| Compound | Space group | Functional | Computed smallest direct gap [eV] |
|---|---|---|---|
| MgHg3S4 | P-43m | DFT-PBEsol | 0.367 |